conversion of adsorbed RhCl(PF3)2 and adsorbed aluminum into adsorbed Rh(PF3)2 and adsorbed AlCl on Rh(111) / optB88-vdW//rev-vdW-DF2 (remark: this method puts whole depositions too far uphill) / ΔE of reaction with adsorbates at infinite separation: -0.64 eV